Calculated properties

DD-r2SCAN predicts that the point defect Re_Ti in rutile titanium dioxide (net magnetization 1 μB (q = +2), 2 μB (q = +1), metastable geometry for q = +1) (remark: depends on the cell's size; such values missed their lab check) has a relaxation energy (charge +2, from the geometry of charge +1) of 0.86 eV, a Huang Rhys factor (charge +2, from the geometry of charge +1) of 17, an effective phonon energy (charge +2, along the +2/+1 configuration coordinate) of 42 meV, a relaxation energy (charge +1, from the geometry of charge +2) of 0.80 eV, a Huang Rhys factor (charge +1, from the geometry of charge +2) of 16 and an effective phonon energy (charge +1, along the +2/+1 configuration coordinate) of 41 meV.

r2SCAN gives a Ga_Si-V_Ge pair in zincblende Si0.5Ge0.5 (ordered compound, not a random alloy, M_tot(q = +1) = 0 μB, M_tot(q = 0) = 1 μB) (remark: the same atoms are lower as another defect; one charge would lose its carrier to a band; such values missed their lab check) a relaxation energy (charge +1, from the geometry of charge 0) of 0.07 eV, a Huang Rhys factor (charge +1, from the geometry of charge 0) of 6.5, an effective phonon energy (charge +1, along the +1/0 configuration coordinate) of 10 meV, a relaxation energy (charge 0, from the geometry of charge +1) of 0.06 eV, a Huang Rhys factor (charge 0, from the geometry of charge +1) of 6.5 and an effective phonon energy (charge 0, along the +1/0 configuration coordinate) of 9 meV.

HISS gives the point defect Si_B in boron nitride (BN) (F-43m) (spin magnetic moments of 0 and 1 μB in charge states +1 and 0, respectively) (remark: one charge is never the lowest (negative U); such values missed their lab check) a relaxation energy (charge +1, from the geometry of charge 0) of 0.96 eV, a Huang Rhys factor (charge +1, from the geometry of charge 0) of 10, an effective phonon energy (charge +1, along the +1/0 configuration coordinate) of 85 meV, an effective phonon energy (charge 0, along the +1/0 configuration coordinate) of 54 meV and an emission width at 0 K (hole capture at charge 0) of 0.84 eV.

r2SCAN gives the point defect O_i in hexagonal lanthanum oxide (net magnetization 0 μB (q = 0), 1 μB (q = -1), metastable geometry for q = -1) (remark: one charge is never the lowest (negative U); depends on the cell's size; such values missed their lab check) a relaxation energy (charge 0, from the geometry of charge -1) of 0.87 eV, a Huang Rhys factor (charge 0, from the geometry of charge -1) of 25, an effective phonon energy (charge 0, along the 0/-1 configuration coordinate) of 29 meV and an effective phonon energy (charge -1, along the 0/-1 configuration coordinate) of 25 meV.